MACE-MPA-0 (machine-learned potential) gives TaMoCo5Ni in P4/mmm an atomic volume of 11.9 Å³ per atom.

HSE06 hybrid DFT gives CdZn$_{2}$Se$_{3}$ in P3m1, #156 a computed direct band gap of 1.723 eV.

BLYP+D3(BJ) gives Al$_{3}$Ga$_{3}$S$_{6}$TeSe$_{2}$ in Cm, #8 ((001) plane strained biaxially by +3%) a hole eff. mass (directional harmonic avg.) of 0.914 m0.

HSE06 hybrid DFT gives Cs$_{4}$TiVF$_{10}$ in C2/m, #12 (lattice parameters set to Rb$_{4}$TiVF$_{10}$ values) a computed bandgap energy of 1.24 eV.

vdW-DF gives Mo$_{2}$ZnC in R-3m, #166 a computed bandgap energy of 0.00 eV.

PBEsol+SOC predicts that NpBr$_{4}$ in I4$_{1}$/amd, #141 has a net spin moment of 0.54 μB per atom.

GGA-PBEsol gives Cu$_{8}$FeCo in Cmmm, #65 a net spin moment of 0.42 μB per atom.

HSE06 hybrid DFT gives Ca$_{2}$BiNbO$_{6}$ in C2/m, #12 an a-axis length of 9.885 angstrom, a cell parameter along the b axis of 5.850 angstrom, a c lattice constant of 5.754 angstrom, a volumetric mass density of 5.725 g/cm^3, a mean NN distance of 2.087 angstrom and a lattice angle β of the conventional cell of 123.6 degrees.

LDA (VWN) predicts that RuPd$_{3}$ in Pm-3m, #221 has a near-Fermi-level density of states (DOS, window half-width ≈ 0.2 eV) of 1.588 states/eV per atom.

r²SCAN+rVV10 gives PbS$_{2}$ in P6$_{3}$mc, #186 a B$_{0}$ of 34 GPa.

HISS predicts that MgTiCl$_{6}$ in R-3, #148 has a computed direct band gap of 3.851 eV, a VRH shear modulus G of 21.51 GPa, a VRH Young's modulus of 50.04 GPa, a C11 of 45.62 GPa, a C12 of 2.77 GPa and a C13 of 17.60 GPa.

r2SCAN meta-GGA predicts that ordered Hf$_{2}$In$_{0.5}$Ga$_{0.5}$ in Cmmm, #65 has an a-axis length of 4.820 angstrom, a cell parameter along the b axis of 10.71 angstrom, a c lattice constant of 4.824 angstrom, a volumetric mass density of 11.98 g/cm^3, a mean NN distance of 2.973 angstrom and a shortest In–neighbor distance in the first coordination shell of 2.974 angstrom.